DFT results

Atomic site-swapping disorder in tetragonal Al3Nb (niobium trialuminide) [No. 139] (D0₂₂ structure, long-range order parameter S = 0.50, with 1 for perfect order and 0 for a random alloy) was studied in GGA-PBEsol (remark: a cell changed shape, which a film might not allow), where its typical distance from Nb to the nearest Nb equals 2.86 Å, its typical distance from Nb to the nearest Al equals 2.75 Å and its typical distance from Al to the nearest Al equals 2.76 Å. Atomic site-swapping disorder in hexagonal NbSi2 (niobium disilicide) [No. 180] (long-range order parameter S = 0.50, with 1 fully ordered and 0 fully disordered) was studied in GGA-PBEsol (remark: the lattice partly rebuilt itself on relaxing; not fully relaxed), where its typical distance from Nb to the nearest Nb equals 2.93 Å, its typical distance from Nb to the nearest Si equals 2.57 Å and its typical distance from Si to the nearest Si equals 2.47 Å.